r2SCAN meta-GGA predicts that the (100) surface of orthorhombic LaS2 (terminated by half a plane of S, with half a plane of S, LaS, LaS and S beneath) has a surface energy γ of 0.7 J/m2.

r2SCAN meta-GGA gives the (31-3) surface of monoclinic Nb5Se8Sn [C2/m] (terminated by Nb (out of NbSe2), with Se, Se, 2 Se (out of NbSe2) and SnNb3 beneath) a surface energy γ of 0.6 J/m2.